First-principles data

Q: What does DFT-HSE06 give for GaZn2HgCu3SiTe8 (space group P222)?
A: The ΔH_f is -0.4 eV atom⁻¹.

Task: estimate the r2SCAN+rVV10 result for a (101)-oriented surface of BeSi2CN2 (space group I-4m2) (remark: may be polar).
Answer: γ_surf 3.4 J/m2

In experiments on SF6 (phase not stated), the density is 2.51 g/cm³ (solid).
Q: What does optB86b-vdW give for bcc SF6?
A: The crystallographic density D_x is 2.46 g/cm^3 and the energy above the convex hull of competing phases is 9 meV/atom.

Task: estimate the r2SCAN+rVV10 result for NbCs3Te4 (space group Pnma).
Answer: shear modulus 6 GPa and modulus of elasticity 15 GPa

Q: What does r2SCAN+rVV10 give for CdIn5O8 (space group F-43m)?
A: The crystallographic density D_x is 6.95 g/cm^3, the energy above the convex hull of competing phases is 56 meV/atom, the crystal binding energy relative to isolated atoms is 4.41 eV atom⁻¹ and the DOS at the Fermi level is 0.08 per eV per atom.

Q: What does DFT (LDA) give for NdN (space group P63mc)?
A: The lowest eigenvalue of the piezoelectric strain tensor d_3jk (field along polar axis 3) is -15.5 pC/N, the highest piezoelectric coupling k² for thickness-shear vibration is 31.2 %, the maximum effective transverse piezoelectric coefficient e31,f is 2.85 C/m2 and the largest ratio of the squared effective piezoelectric coefficient e31,f to the absolute permittivity is 31.4 GPa.

Task: estimate the DFT-r2SCAN result for δ-InNi (space group Pm-3m).
Answer: cell volume per atom 15 Å³/atom

Task: estimate the DFT-r2SCAN result for Lu2I5Cl (space group C2).
Answer: net spin moment 0.0 μB per atom

Q: What does DFT-r2SCAN give for Sc8Co7Rh (space group Pm-3m)?
A: The compression modulus is 105 GPa.

Q: What does r2SCAN+rVV10 give for TaHgHS2 (space group R3m)?
A: The net spin moment is 0.0 μB per atom.

Q: What does derived from the Boltzmann equation for a metal (on r2SCAN's electron-phonon coupling, with PBEsol's spin-orbit correction) give for purple plague (AuAl2) (space group Fm-3m) (spin-orbit: if heavy)?
A: The charge-carrier thermal conductivity κ_e (300 K) is 102 W/m-K.

Q: What does DFT-r2SCAN give for Al7Be (space group Fm-3m)?
A: The net spin moment is 0.0 μB per atom.

Q: What does r2SCAN+rVV10 give for Lu2SbSe (space group R-3m)?
A: The net spin moment is 0.0 μB per atom.

Task: estimate the DFT-r2SCAN result for Ca2B2O5 (space group P21/c).
Answer: net spin moment 0.0 μB per atom

Q: What does DFT-r2SCAN give for ZnLa2RaTe5 (space group I4/mcm)?
A: The ΔH_f is -1.6 eV atom⁻¹.

Q: What does r2SCAN+rVV10 give for CaV2W4S12 (space group P-31m)?
A: The shear modulus is 38 GPa and the modulus of elasticity is 95 GPa.